Crystal & System & Theory & Adiabatic ionization energy [eV] \\
\hline
gaseous CClBr2 & name: dibromochloromethyl radical & CCSD(T)//ωB97X-D3(BJ) & 7.90 \\
gaseous BH & name: boron monohydride & r²SCAN-D4//ωB97X-D3(BJ) & 9.36 \\